[r²SCAN] NbNiCuZn (space group F-43m): Zn 3d electron count per atom (filled states) = 9.9, occupied Zn 3d band center relative to the Fermi level = -7.23 eV
[r²SCAN] KClO3 (space group Pnma): K 3p electron count per atom (filled states) = 6.0, potassium 3p band centre (filled states only, valence band top at zero) = -10.77 eV, Cl 3p electron count per atom (filled states) = 2.4, chlorine 3p band centre (filled states only, valence band top at zero) = -6.53 eV, O 2p electron count per atom (filled states) = 4.8, oxygen 2p band centre (filled states only, valence band top at zero) = -2.46 eV
[r²SCAN] Pd3S4 (space group Fd-3m): Pd 4d electron count per atom (filled states) = 8.7, occupied Pd 4d band center relative to the Fermi level = -3.92 eV, S 3p electron count per atom (filled states) = 4.4, occupied S 3p band center relative to the Fermi level = -4.30 eV
[r2SCAN+rVV10] Cs₂YbCl₄ (space group I4/mmm): Cs 5p electron count per atom (filled states) = 5.9, cesium 5p band centre (filled states only, valence band top at zero) = -10.86 eV, Yb 5d electron count per atom (filled states) = 1.0, ytterbium 5d band centre (filled states only, valence band top at zero) = -6.37 eV, Yb 4f electron count per atom (filled states) = 13.9, ytterbium 4f band centre (filled states only, valence band top at zero) = -0.09 eV
[r²SCAN] La₃NiPd₃ (space group Imm2): Pd 4d electron count per atom (filled states) = 9.2, occupied Pd 4d band center relative to the Fermi level = -3.35 eV
[r²SCAN] Zr₂CuSb (space group P2₁/m): Sb 5p electron count per atom (filled states) = 3.8, occupied Sb 5p band center relative to the Fermi level = -3.70 eV
[r2SCAN+rVV10] PbTm₂Se₄ (space group Pnma): Pb 6s electron count per atom (filled states) = 2.0, lead 6s band centre (filled states only, valence band top at zero) = -7.17 eV, Pb 6p electron count per atom (filled states) = 1.4, Tm 5d electron count per atom (filled states) = 1.8, Se 4p electron count per atom (filled states) = 4.7, selenium 4p band centre (filled states only, valence band top at zero) = -1.94 eV
[r²SCAN] MgAg5 (space group Amm2): Ag 4d electron count per atom (filled states) = 9.9, occupied Ag 4d band center relative to the Fermi level = -4.89 eV
[r²SCAN] VFe₃Ni₄ (space group I4/mmm): V 3d electron count per atom (filled states) = 4.0, occupied V 3d band center relative to the Fermi level = -2.59 eV, Fe 3d electron count per atom (filled states) = 6.7, occupied Fe 3d band center relative to the Fermi level = -3.07 eV, Ni 3d electron count per atom (filled states) = 8.8, occupied Ni 3d band center relative to the Fermi level = -2.42 eV
[r²SCAN] Sc₂CoCuIn₄ (space group Amm2): In 5s electron count per atom (filled states) = 1.1, occupied In 5s band center relative to the Fermi level = -6.11 eV, In 5p electron count per atom (filled states) = 2.5, occupied In 5p band center relative to the Fermi level = -3.11 eV
[r²SCAN] Sc₄Rh₂PtZn (space group R3̄m): Zn 3d electron count per atom (filled states) = 9.9, occupied Zn 3d band center relative to the Fermi level = -7.55 eV
[r²SCAN] Ba2LaCu5S6 (space group C2/m): Ba 5p electron count per atom (filled states) = 6.0, barium 5p band centre (filled states only, valence band top at zero) = -13.19 eV, La 5d electron count per atom (filled states) = 2.0, La 4f electron count per atom (filled states) = 0.2, lanthanum 4f band centre (filled states only, valence band top at zero) = -1.94 eV, Cu 3d electron count per atom (filled states) = 9.8